Simulation summary

RuCl(CO) adsorbed on Al-terminated RuAl(100) precovered with 5.6 I per nm², 1.07 nm² cell; rev-vdW-DF2; shortest interfacial Ru–Al bond, adsorbate Ru to surface Al: 2.46 Å; shortest interfacial O–Al bond, adsorbate O to surface Al: 1.93 Å; shortest interfacial Cl–Al bond, adsorbate Cl to surface Al: 2.30 Å; Ru–C bond distance in the adsorbate: 1.75 Å; C–O bond distance in the adsorbate: 1.22 Å; Ru–Cl bond distance in the adsorbate: 2.45 Å